First-principles data

crystal  space group  system  method  remark  γ_surf [J/m^2]
Fe1 In1 O3  R32  (10-17) surface plane  DFT-r2SCAN  may be polar  1.34
Al1 O4 Sb1  P-42_1m  (1 1 0) surface plane  r2SCAN+rVV10  -  1.61
Co3 Sc2 Si1  P6_3/mmc  (10-10) surface plane, no spin  DFT-PBEsol  -  2.37
Al1 Mn1 O1 Ru1 Zr3  F-43m  (1 1 1) surface plane  DFT-r2SCAN  -  1.84
Mn4 Nb3 Si4 Zr1  Pm  (2 0 -1) surface plane  DFT-r2SCAN  -  2.46
orthorhombic CaMnO3  -  (2 1 0) surface plane  r2SCAN+U  -  1.60
Co9 Na1 Si4  I4/mcm  (0 0 1) surface plane  DFT-r2SCAN  -  1.96
Cu1 Mg1  Pm-3m  (1 1 0) surface plane  DFT-r2SCAN  -  1.10
Cu4 S6 Ti3  P2_1/m  (1 0 0) surface plane  DFT-r2SCAN  -  0.70
V4MnCo3  Im-3m  (111) surface  DFT-r2SCAN  -  2.92
Cs2CoBr4  Pnma  (011) surface  r2SCAN+rVV10  -  0.22
Mn1 Nb2  P4_2/mnm  (2 1 0) surface plane  DFT-r2SCAN  -  2.48